Simulation summary

With HSE06, we obtain for the point defect Li_Mg in Mg₃CdTe₄ (P4̄3m) (ordered phase of the alloy) a minimum Li–Te interatomic distance in charge state +1 of 2.60 Å and a Li off-site displacement, q = +1 of 0.55 Å.